DFT results

Formula & Symmetry & System & Theory & Remark & Result \\
\hline
HCoO2(10-10) slab & R-3m & 4.1 Å thick film & r2SCAN+rVV10 & - & WF 6.36 eV \\
Al2Ti2GeO9 & C2/m & P(O) (site 3 of 7), substituted fraction x = 1/18 & MACE-MPA-0 (machine-learned potential) & - & energy of substitution 4.45 eV \\
CdAl4SbAs3Se & Pm & - & B1WC & - & optical transition energy (median) 5.046 eV \\
MgSb2P2O10 & P1 & Ge(P) (site 1 of 2), substituted fraction x = 1/6 & r2SCAN meta-GGA & - & energy of substitution 3.44 eV \\
NbCoAl & I4mm & Ti(Nb), substituted fraction x = 1/9 & SevenNet-l3i5 (machine-learned potential) & - & energy of substitution -0.65 eV \\
Pt3Ni2Al(010) slab & Cmmm & 17.4 Å thick film & DFT (PBEsol) & - & net magnetic moment μ 0.23 Bohr magnetons per atom \\
MoO2 & Fm-3m & P substituting for O, 1 in 32 & HSEsol & doubtful: the result may have an error that comes from the set-up or the analysis & maximum spin magnetic moment on a single atom 1.393 μ_B \\
Mg2AuIn & P4/mmm & neutral V(Au), 32-atom simulation cell, with respect to the elemental phases & optB88-vdW & doubtful: it includes the strain energy of another functional's geometry & energy of formation 0.96 eV \\
BaPb3Cu4Te8 & I4mm & - & HSE06 hybrid DFT & doubtful: it includes the strain energy of another functional's geometry & mixing energy relative to BaCuTe2 and PbCuTe2 in the P4/nmm structure -7.034 meV atom⁻¹ \\
rock-salt TiN & Fm-3m & - & PBEsol+DMFT & - & largest persistent d-electron local moment in the paramagnet 0.067 μ_B; instantaneous d-shell moment (maximum over sites) 1.426 μ_B \\
VCrIrSi & F-43m & (110) surface, 8.2 Å film & vdW-DF-C09 & - & WF 4.63 eV \\
Sr2Pd4BiSb & C2/c & - & vdW-DF-C09 & doubtful: it includes the strain energy of another functional's geometry & mixing energy relative to SrPd2Bi and SrPd2Sb in the Pmmn structure -0.372 meV atom⁻¹ \\